At the r²SCAN level, ZrNiAl2 (Cmcm, #63) shows a magnetic moment of 0.00 μB per atom. According to GGA-PBE, Mg5Be2B12 (P6/mmm, #191) has a magnetic moment of 0.00 μB per atom. According to r2SCAN+rVV10, Tl2PdBr5Cl (Cm) has a magnetic moment of 0.00 μB per atom. At the r²SCAN level, Y12Co5Cu2 (Imm2) shows a magnetic moment of 0.15 μB per atom. According to r²SCAN, Sr2MgP2 (Pnma, #62) has a magnetic moment of 0.00 μB per atom. At the r²SCAN level, K3OF (R3c) shows a magnetic moment of 0.00 μB per atom. According to r²SCAN, Ba4Cu3FeO8 (P4_2/mmc, #131) has a magnetic moment of 0.00 μB per atom. According to GGA-PBE, FeCo4 (Pnma, #62) has a magnetic moment of 1.77 μB per atom. In the lab, Fe0.2Co0.8 (alloy) shows a saturation moment per atom of 1.95 μB. According to GGA-PBE, YSbTe (P4/nmm, #129) has a magnetic moment of 0.00 μB per atom. At the r²SCAN level, AgAs2O6 (C2/c, #15) shows a magnetic moment of 0.00 μB per atom. According to r2SCAN+rVV10, TaOIBr (C2/m, #12) has a magnetic moment of 0.00 μB per atom. At the GGA-PBE level, Ag2SnSeS2 (Cc) shows a magnetic moment of 0.00 μB per atom. At the r2SCAN+rVV10 level, FeTa2Se6 (P6_3/mcm, #193) shows a magnetic moment of 0.00 μB per atom. At the r2SCAN+rVV10 level, UZrO5 (C2/c, #15) shows a magnetic moment of 0.00 μB per atom. At the GGA-PBE level, EuPdSb (Pnma, #62) shows a magnetic moment of 0.00 μB per atom. According to r²SCAN, ordered Zr0.5Ti0.5Ga (P4/mmm, #123) has a magnetic moment of 0.00 μB per atom.